Within DFT-r2SCAN, Co5Fe2Ge (No. 55) is found to have a mean atomic volume of 11.4 Å³ per atom.